Simulation summary

Compound, Symmetry, System, Method, Remark, Result
reaction SiH₄* + Cl* → SiH₃* + HCl* on the Mo(110) surface, -, -, r2SCAN+rVV10//rev-vdW-DF2, not checked against measurements, reaction energy with each species adsorbed separately 2.29 eV
"In-Ga-Zn oxide (amorphous, 2:1:2 metal atomic ratio)", -, "In atom (bonded to 5 O; 2.83 Å from the defect) at an O vacancy holding two H (charge +2; as one H on metal and a hydroxyl; the missing O was bonded to 1 In, 1 Ga and 2 Zn; nearest metals Zn at 1.8 Å, Zn at 2.0 Å, Ga at 2.2 Å, In at 2.9 Å and Zn at 3.3 Å)", LAK on r2SCAN geometries, "such values missed their lab check, which had only other elements; a learned potential made the glass", quadrupole coupling constant C_Q of ¹¹⁵In 215 MHz
the gas-phase reaction Mo(CO)5(N2) → Mo(CO)5 + N2, -, -, CCSD(T)//PBE0-D3(BJ), -, ΔH_diss(298 K) of the bond 81.1 kJ mol⁻¹
the gas-phase dissociative ionization e⁻ + CaBr2 → CaBr⁺ + Br + 2 e⁻, -, -, B2GP-PLYP-D3(BJ)//ωB97X-D3(BJ), not checked against measurements, 0 K thermochemical limit for the reaction 10.29 eV
amorphous SiO2 with 4.1 OH per nm², -, "reaction O-H* + HfCl4 → O-HfCl3* + HCl, 1.45 nm² cell, gas at 10 Pa", transition-state theory on r2SCAN+rVV10, this method missed its lab check on sticking probabilities; one patch of a glass that a learned potential made; the slab has a lower form, "log10 of net reaction events per site per second at 150 °C, disregarding competing reactions 4.2; log10 of net reaction events per site per second at 250 °C, disregarding competing reactions 4.1; log10 of net reaction events per site per second at 350 °C, disregarding competing reactions 4.0; log10 of net reaction events per site per second at 450 °C, disregarding competing reactions 3.9"
silicon, -, "substitutional sulfur complexed with a monovacancy, charge +1, spin 1/2, about Cs symmetry, nucleus: Si with 4 Si at 2.34 to 2.38 Å, 5.91 Å from the atom with the most spin, mean of 2 alike", DD-PBE0 on HSE06 geometries, the isotropic part lacks core polarization, isotropic HFCC of ²⁹Si -17.9 MHz; b(²⁹Si) (A∥ = a + 2b) -3.49 MHz
"(benzene)(1,3-cyclohexadiene)ruthenium adsorbed on bare W(110)", -, "coverage 0.88 × 10¹⁴ cm⁻², molecular state", r2SCAN+rVV10, "partly dissociated, with a bond stretched by over 18%", "total Bader charge summed over the adsorbate atoms, net of nuclear charge -1.97 e; Φ(with adsorbate) − Φ(without adsorbate) -1.18 eV"
the reaction cod* → cyclo[CCH2CH2CHCHCH2CH2CH]* + H* on Ir(111), -, "cod: 1,5-cyclooctadiene", harmonic transition-state theory on rev-vdW-DF2, this method missed its lab check on barriers, "log10 of the rate constant of the forward reaction in s⁻¹ at 200 °C 12.6; log10 of the rate constant of the forward reaction in s⁻¹ at 300 °C 12.6; log10 of the rate constant of the forward reaction in s⁻¹ at 400 °C 12.6; lg(k_rev/s⁻¹) at 300 °C, site-normalised, unit coverages 7.9; log10 γ at 300 °C, γ = reaction probability per gas-surface collision 0.0"
bixbyite indium oxide, Ia3̄, "aluminum replacing indium complexed with carbon replacing oxygen, charge +2, C1 symmetry, local vibrational mode: the 7th highest of 7, in a phonon gap", r²SCAN, the structure may be metastable in r2SCAN, fraction of the mode's kinetic energy localized on the defect's C atom 0.03
zircon-type hafnium silicate, -, indium replacing silicon, r²SCAN, this charge state isn't settled, Bader charge of the In atom in charge state +3 1.93 e; Bader charge of the In atom in charge state +2 1.94 e; Bader charge of the In atom in charge state -1 1.92 e; Bader charge of the In atom in charge state -3 0.87 e
the gas-phase dissociative electron attachment e⁻ + RhCp(PF3) → RhCp + PF3⁻, -, -, r2SCAN-D4//ωB97X-D3(BJ), not checked against measurements; a ground state's spin is unsure, 0 K thermochemical limit for the reaction 2.34 eV
an isolated pair of neutral Na and Tc atoms, -, "lowest electronic state found, classical scattering by the repulsive part of the potential, by centre-of-mass energy", scalar-relativistic CCSD(T), "not checked against measurements; less sure, as one determinant describes the pair poorly", transport cross-section σtr at E = 100 eV 3.43 Å²; transport cross-section σtr at E = 300 eV 1.94 Å²; transport cross-section σtr at E = 1000 eV 0.959 Å²; transport cross-section σtr at E = 3000 eV 0.453 Å²
HfF adsorbed on Hf/N-terminated HfN(100), -, -, rev-vdW-DF2, the program warned about an electronic state, shortest Hf–N bond length between adsorbate and surface 2.19 Å; shortest Hf-Hf bond length at the adsorbate/surface interface 3.16 Å; adsorbate Hf–F bond length 1.94 Å
aluminum, Fm3̄m, "N bound to a monovacancy, equilibrium vacancies, 1 bar NH₃ + 1 bar H₂, compound formation excluded", r²SCAN, "not checked against measurements; a site further from the vacancy may bind it more; beyond the dilute limit, so only a formal value", log10 of the equilibrium concentration of dissolved N in atoms per host atom at 800 °C -0.3
NH₂N* → NH₂* + N* on Ru(101̄5), -, -, rev-vdW-DF2, this method missed its lab check, "forward barrier Ea,fwd, referenced to the adsorbed reactant 0.25 eV"
the second transition state in the aqueous cleavage of the Ge-N bond of Ge(OH)3-NHGe(OH)3 (a cluster model of the oxidised surface of a nitride of Ge) by HF, -, "3 further explicit waters, etchant at 1 mol/L, associative path; at this point: H transfer", ωB97M-V/SMD//B3LYP-D4, -, bond order (Wiberg) of the Ge–N linkage to the departing fragment 0.66; IAO partial charge of the central Ge 1.72 e; IAO atomic charge on the departing N atom -1.01 e